Q: What does r2SCAN+DMFT at 600 K with no U on the anions, paramagnetic, from the conductivity under 0.5 eV give for MAX-phase Ti$_{2}$AlN (double counting: following, bands: r2scan, kelvin: 600, wavelength: 5000)?
A: The DMFT plasma frequency from the optical conductivity below 0.5 eV is 4.09 eV.

Q: What does r2SCAN+DMFT at 600 K with no U on the anions, paramagnetic, from the conductivity under 0.5 eV give for PbIr$_{2}$O$_{6}$ (space group #162)?
A: The DMFT plasma frequency from the optical conductivity below 0.5 eV is 3.02 eV.